Calculated properties

Compound & Symmetry & Case & Method & Result & lab value \\
\hline
Pt5Be3 & P4/mmm & - & r2SCAN & cell volume per atom 12 Å3/atom & - \\
HfZnAl2 & P4/mmm & (101) surface & r2SCAN & vacuum work function 4.1 eV & - \\
tetrapalladium sulfide (Pd₄S) & P4̄2₁c & - & OFR2 & crystallographic density D_x 10.40 g/cm^3; D(E_F) 0.51 per eV per atom & density 10.27 g/cm³ (single crystal, 298 K) \\
K₈LiAg₇Bi₈Cl₄₀ & C2 & - & HSEsol & calculated direct band gap 3.61 eV; calculated band gap with SOC 2.80 eV; crystallographic density D_x 3.53 g/cm^3; energy relative to competing phases 17 meV per atom & - \\
V₂Rh₅Ge & Pbam & (010)-oriented surface & r2SCAN & specific surface energy 2.1 J/m² & - \\
CuVO(SeO3)2 & P21/c & - & r2SCAN+U+rVV10 & bulk modulus B 42 GPa & - \\
Cu4HfTe4 & R3m & - & HSE06 & calculated direct band gap 0.17 eV; calculated band gap with SOC 0.12 eV & - \\
kyanite (Al2SiO5) & P-1 & - & DD-r2SCANH & energy by which the lowest direct gap exceeds the band gap with the DD-r2SCANH functional 0.12 eV & - \\